Simulation summary

SnNiMg4 (No. 71) by r2SCAN meta-GGA → DOS(EF) (with SOC) 0.25 per eV per atom
NaPb2BiCl8 (P2/m) by r2SCAN+rVV10 shifted to the HSE06 gap → threshold energy for direct absorption of 1 per micrometer 4.26 eV, computed absorption onset energy minus bandgap 0.42 eV, threshold energy for direct absorption of 10 per micrometer 4.33 eV, direct-transition absorption coefficient α(589 nm) 0.00 per μm, theoretical maximum power conversion efficiency of a 0.5 μm thick solar cell from direct absorption 0.0 %
Ca2Ni4Ge3 (Cmce) by r2SCAN meta-GGA → NN Ni–Ge separation 2.38 angstrom, NN Ca–Ni separation 2.77 angstrom
In11MgSr (No. 12) by r2SCAN meta-GGA → volume-normalised absorption cross-section of a small spherical particle in water over 400–700 nm 5.9 μm²/μm³, volume-normalised absorption cross-section of a small spherical particle in water over 700–1350 nm 1.6 μm²/μm³